| Compound | Space group | Case | Functional | Remark | Result |
|---|---|---|---|---|---|
| 4H-SiC | - | chlorine–carbon complex (ClC–CSi), charge-state-specific ground-state geometry | DD-r2SCAN | not checked against measurements | lowest principal value of the elastic dipole (positive if it expands the crystal) (charge +3, Fermi level at the valence band top) -10.8 eV; middle principal value of the elastic dipole (positive if it expands the crystal) (charge +3, Fermi level at the valence band top) 3.2 eV; highest principal value of the elastic dipole (positive if it expands the crystal) (charge +3, Fermi level at the valence band top) 16.0 eV |
| beta-Ga2O3 | C2/m | magnesium–hafnium complex (MgGa–HfGa), charge-state-specific ground-state geometry | HSEsol | not checked against measurements | lowest principal value of the elastic dipole (positive if it expands the crystal) (charge 0) 11.4 eV; middle principal value of the elastic dipole (positive if it expands the crystal) (charge 0) 12.9 eV; highest principal value of the elastic dipole (positive if it expands the crystal) (charge 0) 13.1 eV |
| wurtzite GaN | P63mc | In on Ga's site next to a vacancy of N, in its lowest form at each charge | HSE06 | not checked against measurements | lowest principal value of the elastic dipole (positive if it expands the crystal) (charge +2, Fermi level at the valence band top) 9.8 eV; middle principal value of the elastic dipole (positive if it expands the crystal) (charge +2, Fermi level at the valence band top) 13.7 eV; highest principal value of the elastic dipole (positive if it expands the crystal) (charge +2, Fermi level at the valence band top) 16.6 eV |
| Si | - | nickel–sulfur complex (Ni_i–S_Si), charge-state-specific ground-state geometry | HSE06 | - | lowest principal value of the elastic dipole (positive if it expands the crystal) (charge +1, Fermi level at the valence band top) 0.1 eV; middle principal value of the elastic dipole (positive if it expands the crystal) (charge +1, Fermi level at the valence band top) 1.9 eV; highest principal value of the elastic dipole (positive if it expands the crystal) (charge +1, Fermi level at the valence band top) 10.4 eV |
| GaAs | - | zinc–oxygen complex (ZnGa–OAs), charge-state-specific ground-state geometry | DD-r2SCAN | - | lowest principal value of the elastic dipole (positive if it expands the crystal) (charge 0) -10.8 eV; middle principal value of the elastic dipole (positive if it expands the crystal) (charge 0) -10.8 eV; highest principal value of the elastic dipole (positive if it expands the crystal) (charge 0) -2.1 eV |
| monoclinic HfO2 | - | tungsten–tin complex (WHf–SnHf), charge-state-specific ground-state geometry | DD-r2SCAN | the supercell may bias an open shell's anisotropy; not checked against measurements | lowest principal value of the elastic dipole (positive if it expands the crystal) (charge 0) -7.1 eV; middle principal value of the elastic dipole (positive if it expands the crystal) (charge 0) -3.3 eV; highest principal value of the elastic dipole (positive if it expands the crystal) (charge 0) -2.4 eV |
| C-type Y2O3 | - | nitrogen–aluminum complex (NO–AlY), charge-state-specific ground-state geometry | HSE06 | the supercell may bias an open shell's anisotropy; not checked against measurements | lowest principal value of the elastic dipole (positive if it expands the crystal) (charge 0) -11.8 eV; middle principal value of the elastic dipole (positive if it expands the crystal) (charge 0) -9.2 eV; highest principal value of the elastic dipole (positive if it expands the crystal) (charge 0) -7.0 eV |
| monoclinic ZrO2 | P21/c | titanium–carbon complex (TiZr–CO), charge-state-specific ground-state geometry | DD-r2SCAN | not checked against measurements | lowest principal value of the elastic dipole (positive if it expands the crystal) (charge -2, Fermi level at the valence band top) -1.9 eV; middle principal value of the elastic dipole (positive if it expands the crystal) (charge -2, Fermi level at the valence band top) 2.7 eV; highest principal value of the elastic dipole (positive if it expands the crystal) (charge -2, Fermi level at the valence band top) 9.7 eV |
| InP | - | vacancy–beryllium complex (VP–BeIn), charge-state-specific ground-state geometry | r²SCAN | - | lowest principal value of the elastic dipole (positive if it expands the crystal) (charge +2, Fermi level at the valence band top) 0.3 eV; middle principal value of the elastic dipole (positive if it expands the crystal) (charge +2, Fermi level at the valence band top) 0.3 eV; highest principal value of the elastic dipole (positive if it expands the crystal) (charge +2, Fermi level at the valence band top) 4.2 eV |